According to r2SCAN+rVV10, the reaction Si2Cl6(g) → SiCl3* + SiCl3* (dissociative adsorption; the two halves go to the two atoms of one dimer) at whichever two nearby dimer atoms give the lowest path (bare Si and bare Si) on clean (001) surface of silicon with 2×1 periodicity (cell cross-section 2.36 nm² parallel to the surface) (remark: not checked against measurements) has a reaction energy from separated reactants to product of -2.91 eV.